Formula & Symmetry & Theory & Density of Ir d states at the Fermi level [per eV per Ir atom] \\
\hline
Sc3Ir2 & P-3m1 & r2SCAN meta-GGA & 0.1081 \\
CaIrSi$_{2}$ & #63 & r2SCAN meta-GGA & 0.3875 \\